crystal & space group & system & theory & remark & result \\
\hline
unsupported (100) nanosheet comprising 6 cationic layers of orthorhombic Pca21-HfO$_{2}$ & - & c-axis polarization, 2 H$_{2}$O added to each side of the slab, in-plane cell area 25 Å² & r2SCAN+rVV10 & this method missed its lab check & γ$_{surf}$ (mean of both faces, relative to the crystal and free H2O at 0 K) -0.05 J/m2; ΔE per adsorbed H$_{2}$O with respect to the clean film (negative when adsorption is favored) -1.606 eV \\
diamond cubic silicon & No. 227 & complex formed by N at an interstitial site and C on a lattice site ($\mathrm{N_{i}}$–$\mathrm{C_{Si}}$), charge +1, Cs symmetry, local vibrational mode: the highest of 5, mainly a stretch of Si-N & RPBE at r2SCAN's lattice & - & vibrational wavenumber in the harmonic approximation using a cell with 64 sites and a single k point 856 1/cm \\
ligand-exchange pathway from SiHCl$_{3}$ + Zn(C$_{2}$H$_{5}$)$_{2}$ to SiHCl$_{2}$CH$_{2}$CH$_{3}$ + Zn(C$_{2}$H$_{5}$)Cl in the gas phase & - & - & PBE0-D3(BJ)//ωB97X-D3(BJ) & not checked against measurements & Δ$_{r}$H(298 K) -92.9 kJ mol⁻¹ \\
amorphous Al2O3 with 7.2 OH per nm² & - & dicarbonyl(methylcyclopentadienyl)(nitrosyl)molybdenum adsorbed on a full inhibitor layer of bis(dimethylamino)dimethylsilane (bound by SiMe2(NMe2)2 + H* → SiC4H12N* + C2H7N; 1.8 per nm²), less one molecule per cell,, 1.11 nm² cell, gas at 10 Pa & transition-state theory on r2SCAN+rVV10 & not checked against measurements; one patch of a glass that a learned potential made; the slab has a lower form; with estimated vibrations & log₁₀ of the equilibrium fractional surface coverage of the undissociated molecule at 250 °C, reactions excluded -5.2 \\
bare (0001) face of ruthenium & - & reaction C5H7O2* + NH3 → Hacac + NH2* at a full inhibitor layer of acetylacetone (enol) (bound by Hacac → C5H7O2* + ½ H2; 2.5 per nm²), 1.57 nm² supercell & optB88-vdW//r2SCAN+rVV10 & r2SCAN+rVV10 missed its lab check on layers' densities and losses; a higher saddle may lie on the way & activation barrier from the adsorbed state 1.25 eV; ΔE$_{TS}$ (vs. separated reactants) 0.63 eV \\
a Si dangling bond (backed by three Si) near the interface of Si2N2O on Si(001) & - & 1.0 Å into the Si from interface 2, total charge 0, reaction: Si• + H2 → Si-H + H & RPBE + transition-state theory with a kT/h prefactor & one path at one site in one model; the released atom ends up bonded, not free; an end point may not be fully relaxed; the same calculation in HSE06 missed its lab check & decadic logarithm of the forward rate constant in 1/s, corrected for zero-point energy, at 125 °C 4.6; decadic logarithm of the forward rate constant in 1/s, corrected for zero-point energy, at 400 °C 8.2 \\
antipolar orthorhombic (Pbca) HfO$_{2}$ co-doped with 6.25 cat.% Lu and 6.25 cat.% Nb & - & stress-free, Hf$_{28}$Lu$_{2}$Nb$_{2}$O$_{64}$ SQS supercell, one configuration & r2SCAN & not checked against measurements & relative energy with respect to the ferroelectric Pca2_1 phase -14.2 meV per formula unit \\
V_Si near the interface of SiO$_{2}$ on the polar faces of 4H-SiC & - & 0.7 Å into the 4H-SiC from interface 1, the Si face, (0001), of 4H-SiC against SiO2, at a site bonded to 3 C + 1 O & HSE06 & one site in one model; shallow levels aren't counted; the defect moves or rebonds away from this site; includes a wider rearrangement of the stack & favored charge state with the Fermi energy at the 4H-SiC VBM 2 e; q at E$_{F}$ = E$_{CBM}$ (4H-SiC) -3 e \\
the gas-phase dissociative electron attachment e⁻ + Si(O)H → SiH⁻ + O & - & - & r2SCAN-D4//ωB97X-D3(BJ) & not checked against measurements & 0 K thermochemical threshold energy 4.77 eV \\
a Si dangling bond (backed by two O and one Ge) near the interface of SiO2 on Ge(001) & - & 1.1 Å into the amorphous SiO2 from interface 2, total charge +1, reaction: Si-H + H on an anion → bare Si + H2 & r2SCAN + transition-state theory with a kT/h prefactor & one path at one site in one model; the bonds that change differ from those named; the same calculation in HSE06 missed its lab check & log10 of the backward rate constant in s⁻¹, including ZPE correction, at 125 °C -3.1; log10 of the backward rate constant in s⁻¹, including ZPE correction, at 400 °C 3.7 \\
F–Ar pair (neutral atoms, isolated) & - & lowest state identified, atoms colliding head-on, vs. initial relative kinetic energy & scalar-relativistic MP2 & not checked against measurements & distance of closest approach r$_{0}$ at E = 1 eV 1.875 angstrom; distance of closest approach r$_{0}$ at E = 3 eV 1.580 angstrom; distance of closest approach r$_{0}$ at E = 10 eV 1.269 angstrom; distance of closest approach r$_{0}$ at E = 30 eV 1.002 angstrom; distance of closest approach r$_{0}$ at E = 100 eV 0.765 angstrom; distance of closest approach r$_{0}$ at E = 300 eV 0.571 angstrom \\
adsorbate-free Cu (111) facet & - & surface Cu atom (bonded to 9 Cu, and to N of the adsorbate; 0.1 Å above the adsorbate-free surface's top heavy atom) beside intact adsorbed 1,2,4-triazole, 1.14 nm⁻² coverage & r2SCAN+rVV10 & - & lower end of the Cu–Cu bond-length range 2.55 angstrom; longest Cu-Cu bond distance 2.59 angstrom; Cu–N bond length to the adsorbate 2.01 angstrom \\
low-density a-InGaZnO$_{4}$ model with ρ = 5.53 g·cm⁻³ & - & O atom (neighbours Zn at 1.91 Å (which has 4 O), Ga at 1.92 Å (5 O), Zn at 2.00 Å (4 O), Ga at 2.09 Å (4 O); 2.44 Å from the defect) at interstitial H (charge -1; as H on metal; nearest metals Ga at 1.6 Å, Zn at 2.0 Å, Ga at 2.6 Å, Zn at 3.1 Å and In at 3.2 Å) & LAK ΔSCF on r2SCAN geometries & not checked against measurements; a learned potential made the glass; usually not the lowest form at this charge; without the cell's charged background, about 0.2 eV higher per unit of positive charge & ΔBE(O 1s) relative to the O mean in the defect-free film -0.33 eV \\
dried amorphous SiO$_{2}$ surface with strained, exposed Si and a free OH density of 1.4 nm⁻² & - & C atom (bonded to 2 H and 2 C; C-C 1.51 to 1.53 Å) of intact adsorbed BuOH, 0.69 nm⁻² coverage & r2SCAN ΔSCF on r2SCAN+rVV10 geometries & its lab check passed, but had no case like this; one small patch, and a learned potential made the glass; the surface is metastable, as it has a lower form & carbon 1s ionisation energy referred to the adsorbate-free surface's vacuum level after calibration against a single measured line 291.48 eV \\
β-ZrF$_{4}$ (100) surface & - & reaction Zr* + 4 F* + 2 CO(g) → Zr vacancy + ZrF4(CO)2(g) at a top Zr atom (originally bonded to 6 F), 1.54 nm² surface cell & RPBE//r2SCAN+rVV10 & not checked against measurements & overall reaction energy per atom removed 0.51 eV \\
Be–Cs pair (neutral atoms, isolated) & - & lowest state found, a positive value means Cs is the positive end of the dipole & scalar-relativistic r2SCAN & - & dipole moment μ at an interatomic distance of 2.6 Å 7.70 D; dipole moment μ at an interatomic distance of 2.8 Å 8.22 D; dipole moment μ at an interatomic distance of 3 Å 8.84 D; dipole moment μ at an interatomic distance of 3.25 Å 4.00 D \\
4H-silicon carbide & - & complex formed by a Si vacancy and C-site F (VSi–FC), 4H polytype, charge +2, spin 3/2, on the hexagonal site of Si and the quasi-cubic site of C, about Cs symmetry, nucleus: Si with 4 C at 1.85 to 1.90 Å, 1.85 Å from the atom with the most spin, mean of 2 alike, the higher in isotropic coupling's size of 2 such & DD-PBE0 on HSE06 geometries & a state with opposed spins is lower; not HSE06's ground state; the isotropic part lacks core polarization & A$_{iso}$(²⁹Si) 10.2 MHz; b(²⁹Si) (A∥ = a + 2b) -0.14 MHz \\
a-SiCN:H (39 at.% H, Si$_{36}$N$_{22}$C$_{28}$H$_{54}$) & - & reaction Si-CH3 + CH3OH → Si-OCH3 + CH4 of one molecule with one Si-CH3 bond, single site chosen for a low-energy transition state: bond length 1.86 Å, Si under attack with 2 N and 2 C neighbors, departing C with 3 H and 1 Si neighbors and angles to the bond of 110°, 111° and 112° & PBE0-D3(BJ) on r2SCAN+rVV10 geometries & barely checked against measurements; the glass is a bond-switching model; probably about 0.2 eV too low, to judge by coupled cluster on molecules & energy of the transition state with respect to the separated reactants (free molecule and glass) 1.31 eV; activation energy E$_{a}$ from the lowest-energy pre-reaction state at the bond 1.76 eV \\
ionization equilibrium Zn(C$_{6}$H$_{4}$O$_{2}$)(H$_{2}$O)$_{4}$ ⇄ H⁺ + Zn(C$_{6}$H$_{4}$O$_{2}$)(OH)(H$_{2}$O)⁻ + 2 H$_{2}$O in aqueous medium & - & ligand, in any protonation state: catecholate & ωB97M-V/SMD//B3LYP-D4 with 12 explicit outer waters plus a DLPNO-CCSD(T) correction found without them & the same calculation in ωB97M-V/SMD missed its lab check; the method's mean absolute error on like measurements is 1.9 log units & dissociation constant (pKa, 25 °C) 7.2 \\
amorphous ternary oxide containing indium and gallium in a mole ratio of 1 to 5 & - & hydroxyl's O at interstitial H (charge -1; with two electrons trapped on metals) & HSE06 ΔSCF on r2SCAN geometries & a learned potential made the glass; some sites include a lasting rearrangement of the glass; most sites are probably less stable than at charge +1 & 1σ scatter in ΔE$_{B}$(O 1s) over 8 sites 0.40 eV \\
wurtzite-phase Al$_{0.67}$Sc$_{0.33}$N (0001) layer between two grounded W-terminated WN (0001) contacts & - & 8 cation monolayers, alloy ordered with zigzag chains of the minor cation, misfit taken up by straining the NiAs-type WN, atomically abrupt interfaces, no domain walls & LDA on r2SCAN+rVV10 geometries & not checked against measurements & internal electric field along the film normal (positive along the polarization) 4.7 MV/cm \\
SnS monolayer (SnS structure type) & - & biaxial strain ε = +2%, relaxation started from a polar configuration & HSE06 on r2SCAN+rVV10 geometries & not checked against measurements & in-plane P_2D 354 pC/m; cation effective charge over the full polar displacement 4.0 e \\
AuGa$_{2}$ & No. 225 & r2SCAN lattice parameters and atomic positions & r2SCAN+SOC + Boltzmann transport with a constant relaxation time & the same calculation in r2SCAN missed its lab check on Hall coefficients for a constant mean free path & low-field Hall coefficient R$_{0}$ at T = 295 K 1.22 ×10⁻¹⁰ m³/C \\
S-atom loss on electron ionization of gaseous WS$_{2}$ (products: WS⁺ + S + 2 e⁻) & - & - & PBE0-D3(BJ)//ωB97X-D3(BJ) & not checked against measurements; a ground state's spin is unsure & 0 K thermochemical threshold energy 12.68 eV \\
Li$_{2}$PtIn & No. 216 & - & RPBE & - & a 6.4487 angstrom \\
gaseous GaMe2(NSi2H6) & - & name: (disilylamido)dimethylgallium & ωB97X-D3(BJ) & - & Ga–C distance (center to ligand) 1.957 angstrom; distance between the gallium and nitrogen atoms 1.863 angstrom; ∠C–Ga–C 128 degrees; minimum bond angle θ(C–Ga–N) 114 degrees; ∠(C–Ga–N)_max 118 degrees \\
2H-tungsten diselenide & No. 194 & complex formed by H at an interstitial site and a W vacancy ($\mathrm{H_{i}}$–$\mathrm{V_{W}}$), 2H polytype, at the measured lattice, charge -1, C2v symmetry, local vibrational mode: the highest of 3, an asymmetric W-H-W stretch & r2SCAN & the ground state's spin is unsure; may depend on the cell's size and k-points; rough, as the stretch pulls hard on its neighbours & deuterium isotopic shift Δν in the harmonic approximation (D substituted for the defect H) -373.9 1/cm; harmonic frequency ratio r = ω(H)/ω(D) for deuterium substitution of the defect's hydrogen 1.411 \\
second transition state in the aqueous cleavage of the Si-O bond of Si(CH2NH2)(OH)2-OSiH3 (a cluster model of a low-k film or a silane's monolayer) by OH⁻ & - & 3 further explicit waters, etchant at 1 mol/L, associative path; at this point: Si-O breaks & B3LYP-D4/C-PCM & - & Si–O distance to the leaving group 2.258 angstrom; magnitude of the imaginary frequency ν‡ 152 1/cm \\
Ta$_{2}$OsB$_{2}$ & No. 128 & r2SCAN lattice parameters and atomic positions & PBEsol + Boltzmann transport with a constant mean free path & the same calculation in r2SCAN missed its lab check; the mean Hall coefficient's sign depends on the scattering that is assumed & ordinary Hall coefficient R$_{0}$ at 295 K in a weak field parallel to a (negative for electron-like carriers) 4.21 ×10⁻¹⁰ m³/C; normal Hall coefficient at 295 K in a weak magnetic field parallel to c (negative for n-type conduction) -4.96 ×10⁻¹⁰ m³/C; ordinary Hall effect (OHE) coefficient averaged over orientations at 295 K (weak field, negative for electrons) 1.16 ×10⁻¹⁰ m³/C \\
gaseous MoOCl(OtBu)⁻ & - & doublet, anion of: (tert-butoxo)chlorooxomolybdenum & ωB97M-V//ωB97X-D3(BJ) & - & change in electronic energy from doublet to quartet 0.34 eV \\
reaction RhCp(CO)2* + O* → RhCp(CO)* + CO2* on Rh(111) precovered with 10.2 O per nm² & - & surface cell area 1.57 nm² & RPBE//rev-vdW-DF2 & the clean surface's cell may differ in width & change in transition-state energy from the clean surface, with both energies relative to the gas 2.42 eV \\
Ru$_{2}$Si & No. 62 & freestanding 0.4-nm-thick (010)-oriented thin film, conduction along [001] at 300 K, 2 atomic planes thick & r2SCAN & not checked against measurements; very sensitive to the Fermi level & width-normalized ballistic conductance 1.28 G₀/nm; G$_{ballistic}$/A 0.247 ×10¹⁵ S/m²; ballistic conductance per unit area relative to bulk 0.457; electrical conductivity normalized to the bulk value for the same constant relaxation time 0.400 \\